Formula	Symmetry	System	Functional	Remark	Relative energy E_rel (reference: Pa-3 structure) [meV per atom]
rutile HfO2	P42/mnm	started as Imma	PW91	doubtful: it includes the strain energy of another functional's geometry	-119.2
hexagonal CuBr	P63mc	-	DFT (LDA)	doubtful: it includes the strain energy of another functional's geometry	-26.13
RuO2	P42/mnm	-	GFN1-xTB (tight binding)	-	-88.48